Computed values

LAK on r2SCAN geometries run on am-InGaZnO₄, Zn atom (bonded to 4 O at 1.99 to 2.03 Å), defect-free, quenched sample 7 (remark: such values missed their lab check; a learned potential made the glass) finished: quadrupole coupling C_Q of ⁶⁷Zn = -13.5 MHz